First-principles data

According to GW (G₀W₀@r2SCAN), MgB₁₂C₂ [Imma] has a calculated direct band gap of 3.32 eV, a QP weight at the VBM of 0.81 and a Z factor at the conduction band edge of 0.82. At the hybrid DFT (HSE06) level, KB5O7(OH)2 [P21/c] shows a calculated direct band gap of 7.77 eV and a calculated E_g (with SOC) of 7.68 eV. According to hybrid DFT (HSE06), C12H17AlK4O18 [P-1] has a calculated direct band gap of 6.23 eV and a calculated E_g (with SOC) of 6.18 eV. According to hybrid DFT (HSE06), CsK₂TlBr₆ [R3] has a calculated direct band gap of 3.02 eV, a calculated E_g (with SOC) of 2.82 eV and a calculated direct gap E_g,dir with spin-orbit coupling included of 2.90 eV. According to hybrid DFT (HSE06), Ti₃Pd₄Sb₄ [I4̄2m] has a calculated direct band gap of 1.23 eV, a calculated E_g (with SOC) of 0.94 eV and a calculated direct gap E_g,dir with spin-orbit coupling included of 1.20 eV. According to hybrid DFT (HSE06), Sr₅NbN₅ [Pbcm] has a calculated direct band gap of 2.10 eV and a calculated E_g (with SOC) of 2.08 eV. According to DFT (r2SCAN), MgNb2Rh3Bi3 [Cc] has a calculated direct band gap of 0.85 eV and a calculated E_g (with SOC) of 0.81 eV. At the r2SCAN+rVV10 level, TcCl₂F₂ [Immm] shows a calculated direct band gap of 1.22 eV. According to hybrid DFT (HSE06), Rb₂NaAlP₂ [Ibam] has a calculated direct band gap of 2.59 eV and a calculated E_g (with SOC) of 2.31 eV. At the hybrid DFT (HSE06) level, Fe₃OF₇ [Cc] shows a calculated direct band gap of 4.01 eV. According to hybrid DFT (HSE06), CuP₄Se₃Cl [P2₁/c] has a calculated direct band gap of 2.52 eV and a calculated E_g (with SOC) of 2.48 eV. According to hybrid DFT (HSE06), AgScP₂O₇ [C2] has a calculated direct band gap of 5.36 eV and a calculated E_g (with SOC) of 4.93 eV.